Calculated properties

Formula, Symmetry, System, Functional, Result
Zn3Pb4S3Se4, R3m, -, GGA-PBEsol, theoretical band gap 0.00 eV
Co3Ga, #63, spins ferromagnetic, DFT-LDA, density of states within about 0.2 eV of the Fermi energy 1.040 states/eV per atom; electron spin polarization in an energy window around E_F -35.37 %; maximum local spin moment 1.408 μB